First-principles data

tetragonal Sr2Pt4NiGe3 (strontium platinum nickel germanide) (P-4m2, no. 115) was studied in PBEsol, where its density of states within about 0.4 eV of the Fermi level equals 0.705 states/eV per atom.
Within PBEsol, a neutral yttrium vacancy (next to 3 Ga and 5 Zn) in rhombohedral Y-Zn-Ga compound Y4Zn3Ga (R-3m, no. 166) (32-atom host supercell, chemical potentials taken from the elemental phases) is found to have a defect formation energy of 2.4 eV.
Within PET-MAD-S 1.6 (machine-learned potential), the (010) facet of orthorhombic MgZnSe2 (magnesium zinc selenide) (Pmc2_1, no. 26) (14.2 Å thick layer) is found to have a surface energy of 0.5 J/m2.
Within optPBE-vdW, monoclinic Hf-Co-Ni compound Hf2CoNi6 (C2/m, no. 12) (remark: doubtful: it includes the strain energy of another functional's geometry) is found to have an energy of formation of -0.4 eV/atom.
trigonal Pt5Se8Te2 (P3m1, no. 156) was studied in HSE06+D3(BJ), where its density of states within about 0.4 eV of the Fermi level equals 0.253 states/eV per atom.
Within r²SCAN+SOC, a niobium atom occupying a tantalum lattice site in tetragonal Ta-Ru-Pd compound TaRuPd2 (P4/mmm, no. 123) (1 out of 8) is found to have a density of states within about 0.4 eV of the Fermi level of 0.640 states/eV per atom.
Within PBEsol, the (11-20) facet of rhombohedral MgCdTe2 (magnesium cadmium telluride) (R3m, no. 160) (6.9 Å thick layer) is found to have a surface energy of 0.3 J/m2.
Within r²SCAN+SOC, the (100) facet of orthorhombic Ba3In2Ge2 (barium indium germanide) (Immm, no. 71) (11.2 Å thick layer) (remark: doubtful: it includes the strain energy of another functional's geometry) is found to have a surface energy of 0.7 J/m2.
Within HSE06, a molybdenum atom occupying a copper lattice site in orthorhombic Ba2CuO3 (barium copper oxide) (Immm, no. 71) (1 out of 5) (remark: doubtful: it includes the strain energy of another functional's geometry) is found to have a substitution energy of -3.0 eV.
A neutral silicon vacancy (next to 2 Si and 2 Te) in a sheet of Si2Te (24-atom host supercell, Si-rich regime) was studied in r²SCAN, where its defect formation energy equals 1.1 eV.
The (100) facet of orthorhombic La3Ni2Ge2 (lanthanum nickel germanide) (Immm, no. 71) (8.5 Å thick layer) was studied in PBEsol, where its surface energy equals 1.2 J/m2.
A neutral bromine antisite on the silver site (4-fold site) in tetragonal CsAgBr2Cl (I4/mmm, no. 139) (30-atom host supercell, chemical potentials taken from the elemental phases) was studied in PBEsol, where its defect formation energy equals 1.1 eV.